Computed values

crystal & symmetry & functional & remark & bulk-to-shear modulus ratio & longitudinal wave speed c$_{L}$ [km/s] & transverse wave speed c$_{T}$ [km/s] & average sound speed v$_{avg}$ [km/s] & T$_{D}$ [K] & minimum phonon thermal conductivity [W/(m·K)] & measured \\
\hline
Zr2Ge & I4/mmm & r2SCAN & metallic, and in good metals electrons carry most of the heat & 1.96 & 5.44 & 3.00 & 3.34 & 366 & 0.86 & - \\
GeSi$_{2}$O$_{6}$ & C2/c, No. 15 & r2SCAN & - & 0.98 & 4.45 & 2.93 & 3.20 & 396 & 0.99 & - \\
Ti3RhPtIn3 & P-6 & r2SCAN & metallic, and in good metals electrons carry most of the heat & 2.23 & 4.83 & 2.56 & 2.86 & 326 & 0.81 & - \\
YMnTe$_{3}$ & P2$_{1}$/m, No. 11 & r²SCAN+rVV10 & metallic, and in good metals electrons carry most of the heat & 2.15 & 3.68 & 1.97 & 2.20 & 216 & 0.46 & - \\
Ni$_{3}$Pt$_{2}$ & P$\bar{1}$, No. 2 & r2SCAN & metallic, and in good metals electrons carry most of the heat & 2.55 & 4.76 & 2.42 & 2.71 & 345 & 0.98 & - \\
IrPtZn$_{2}$ & P4/mmm, No. 123 & r2SCAN & metallic, and in good metals electrons carry most of the heat & 2.70 & 4.54 & 2.26 & 2.54 & 315 & 0.88 & - \\
Sc$_{4}$MgRu$_{3}$ & P4/mmm, No. 123 & r2SCAN & metallic, and in good metals electrons carry most of the heat & 2.30 & 5.52 & 2.90 & 3.24 & 372 & 0.93 & - \\
Mg2(SO3)(SO4) & P-1 & r2SCAN & - & 2.28 & 6.47 & 3.40 & 3.80 & 483 & 1.3 & - \\
Nb2FeRuAs2 & Pm & r2SCAN & - & 2.30 & 6.12 & 3.21 & 3.59 & 422 & 1.1 & - \\
V$_{10}$Si$_{6}$P & P$\bar{3}$1m, No. 162 & r2SCAN & metallic, and in good metals electrons carry most of the heat & 1.49 & 8.38 & 4.99 & 5.52 & 701 & 1.9 & - \\
C14H8Mn2N2O10 & P21/c & r²SCAN+rVV10 & - & 1.82 & 4.67 & 2.63 & 2.92 & 400 & 1.2 & - \\
Ba2Ag4Zn3Sn & P-4m2 & r2SCAN & metallic, and in good metals electrons carry most of the heat & 3.62 & 3.20 & 1.44 & 1.62 & 167 & 0.40 & - \\
Zr$_{8}$NbBi$_{2}$ & C2/m, No. 12 & r2SCAN & metallic, and in good metals electrons carry most of the heat & 4.18 & 3.99 & 1.70 & 1.92 & 201 & 0.51 & - \\
Na$_{2}$HgPb & Cmcm, No. 63 & r2SCAN & metallic, and in good metals electrons carry most of the heat & 1.66 & 2.26 & 1.31 & 1.45 & 141 & 0.29 & - \\
beta-GeS2 & P21/c & r²SCAN+rVV10 & - & 1.37 & 3.19 & 1.94 & 2.15 & 216 & 0.45 & GeS2 (amorphous): Debye temperature 170 K (low-temperature limit) \\
La2Ir4Ga3Ge & P-4m2 & r2SCAN & metallic, and in good metals electrons carry most of the heat & 3.97 & 4.11 & 1.79 & 2.02 & 225 & 0.60 & - \\